At the DFT-r2SCAN level, Hf3Cu4Ge2 [P-62m, #189] shows an E_f of -0.48 eV atom⁻¹. At the DFT-r2SCAN level, VCo4Be3 [R-3m, #166] shows an E_f of -0.22 eV atom⁻¹. According to DFT-r2SCAN, LiErSn [P63mc, #186] has an E_f of -0.73 eV atom⁻¹. At the DFT-r2SCAN level, Zr3InN [Cmcm, #63] shows an E_f of -1.06 eV atom⁻¹.